{"formula": "substitutional W_Hf defect at the (100) 180° domain wall of Pca2_1 HfO₂", "case": "with the tetragonal pattern kept and the polar layers in register, charge +2, defect at (0, 0, 0) of the non-polar parent's cell, one defect per 51 Å² of wall, wall moving with oxygen staying in its cation tetrahedron", "xc": "r²SCAN on r²SCAN+rVV10 geometries", "remark": "not checked against measurements; the fixed cell favours places midway through a step; depends on the cell's width; uncorrected for its images' field, which can attract the wall", "barrier for the wall to step through the defect (easier direction) [eV]": 0.546, "barrier for the wall to step through the defect (harder direction) [eV]": 0.552, "highest overall climb for the wall to pass the defect (easier direction) [eV]": 0.546, "highest overall climb for the wall to pass the defect (harder direction) [eV]": 0.552}
{"formula": "O vacancy at the 180° domain wall on (010) in polar orthorhombic (Pca2₁) HfO₂", "case": "with the tetragonal pattern kept and the polar layers in register, at -1% biaxial strain across the polar axis, charge 0, defect at (0.25, 0.75, 0.25) of the non-polar parent's cell, 3-fold O site, one defect per 53 Å² of wall, wall moving with oxygen staying in its cation tetrahedron", "xc": "HSE06 on r²SCAN+rVV10 geometries", "remark": "not checked against measurements", "barrier for the wall to step through the defect (easier direction) [eV]": 0.084, "barrier for the wall to step through the defect (harder direction) [eV]": 0.084, "highest overall climb for the wall to pass the defect (easier direction) [eV]": 0.266, "highest overall climb for the wall to pass the defect (harder direction) [eV]": 0.267, "barrier for the same area of wall without the defect [eV]": 0.193}